{"formula": "monoclinic Ag3C6CsK2", "sg": "C2/m", "xc": "HSE", "remark": "doubtful: it includes the strain energy of another functional's geometry", "energy of mixing from CsAgC2 and KAgC2 in the P4/mmm structure [meV/atom]": 12.97}